First-principles data

LiBa5Nb4O15 (space group R-3m), neutral Ba vacancy (site 1 of 3), 25-atom cell, from the pure elements
functional: r²SCAN+rVV10
formation energy: 7.33 eV

Ta<sub>2</sub>Mo<sub>3</sub> (space group #166), neutral Ta vacancy, simulation box of 35 atoms
functional: DFT (r2SCAN)
largest displacement magnitude among host-lattice atoms: 0.094 angstrom

Ta4WMo5 (space group P4/mmm), neutral Ta vacancy (site 2 of 2), 40-atom cell
functional: SG4
near-Fermi-level density of states (DOS, window half-width ≈ 0.4 eV): 0.687 states/eV per atom

Ga2Al2P3As (space group P3m1), (11-20) surface, 7.8 Å film
functional: hybrid DFT (HSE06)
calculated band gap E<sub>g</sub>: 2.52 eV

Rh3Ge2 (space group P-3m1), neutral Rh vacancy (12-fold site), 30-atom cell
functional: DFT (r2SCAN)
remark: doubtful
near-Fermi-level density of states (DOS, window half-width ≈ 0.4 eV): 0.308 states/eV per atom

Rb2PdAgF6 (space group I4/mmm), neutral F vacancy (site 1 of 2), 30-atom cell
functional: DFT-PBEsol
average outward displacement of the defect's nearest neighbors: -0.229 angstrom
largest displacement magnitude among host-lattice atoms: 0.306 angstrom

CrZnSF<sub>5</sub> (space group #1), substitutional Al impurity at the Zn site (4-fold site), 1 out of 4
functional: r²SCAN+rVV10
energy of substitution: -3.84 eV

MoCu<sub>3</sub>Te<sub>4</sub> (space group #215), substitutional Se impurity at the Te site, 1 out of 16
functional: DFT (LDA)
near-Fermi-level density of states (DOS, window half-width ≈ 0.4 eV): 0.708 states/eV per atom

CoNiZn<sub>2</sub> (space group #225), (110) surface, 4.0-Å-thick slab
functional: BEEF-vdW
remark: doubtful: it includes the strain energy of another functional's geometry
surface energy γ: 1.36 J m-2

HfPd14Ag (space group P4/mmm), neutral Pd vacancy (site 2 of 5), 32-atom cell
functional: DFT (LDA)
near-Fermi-level density of states (DOS, window half-width ≈ 0.4 eV): 1.137 states/eV per atom

LiBaP (space group #194), (11-20) surface, 4.5-Å-thick slab
functional: HSEsol
conduction band minimum below the vacuum level: 1.49 eV

Y<sub>2</sub>BiTe (space group #166), neutral Te vacancy, vs. pure elements, 28 atoms/cell
functional: SevenNet-0 (machine-learned potential)
formation energy: 3.61 eV